{"compound": "3C-SiC (F-43m) with Al on 6.25% of the Si sites (3.0×10²¹ cm⁻³)", "system": "periodic array of neutral dopants, at the undoped r2SCAN lattice, site symmetry -43m", "method": "r2SCAN", "remark": "not checked against measurements", "average Al nearest-neighbor distance [angstrom]": 1.975, "displacement of the Al atom from its ideal lattice site [angstrom]": 0.00, "average first-shell distance around the replaced atom in the undoped lattice [angstrom]": 1.887}
{"compound": "Si3Ge (P-4m2) with Al on 4.17% of the Si sites (1.5×10²¹ cm⁻³)", "system": "ordered alloy, periodic array of neutral dopants, site beside 2 Si and 2 Ge, at the undoped r2SCAN lattice, site symmetry mm2", "method": "r2SCAN", "remark": "not checked against measurements; another form is close in energy, and other methods may prefer it", "average Al nearest-neighbor distance [angstrom]": 2.432, "shortest bond length around Al [angstrom]": 2.425, "length of the longest bond between aluminum and its nearest neighbours [angstrom]": 2.439, "displacement of the Al atom from its ideal lattice site [angstrom]": 0.01, "average first-shell distance around the replaced atom in the undoped lattice [angstrom]": 2.379, "mean lattice strain Δa/a on cell relaxation [%]": 0.246}
{"compound": "Si₃Ge (P-4m2) containing 1.5×10²¹ Al atoms/cm³ in place of 12.5% of the Ge atoms", "system": "ordered alloy, periodic neutral dopants on -42m-symmetry sites, pristine r2SCAN cell", "method": "r2SCAN", "remark": "not checked against measurements", "average Al nearest-neighbor distance [angstrom]": 2.421, "displacement of the Al atom from its ideal lattice site [angstrom]": 0.00, "average first-shell distance around the replaced atom in the undoped lattice [angstrom]": 2.396}
{"compound": "Si:Al (Fd-3m, [Al] = 7.7×10²⁰ cm⁻³, 1.56% of Si sites)", "system": "ordered doping, neutral -43m-symmetry centers, lattice parameters constrained to those of the undoped r2SCAN crystal", "method": "r2SCAN", "remark": "not checked against measurements", "average Al nearest-neighbor distance [angstrom]": 2.417, "displacement of the Al atom from its ideal lattice site [angstrom]": 0.00, "average first-shell distance around the replaced atom in the undoped lattice [angstrom]": 2.357}